Task: estimate the r²SCAN+rVV10 result for Sr₂SiSe₄ (space group #40).
Answer: bulk modulus 35 GPa

Q: What does r²SCAN+rVV10 shifted to the HSE06 gap give for CsRb2Cd2Cl7 (space group I4/mmm)?
A: The refractive index at 589 nm (across c) is 1.74 and the refractive index at 589 nm (along c) is 1.75.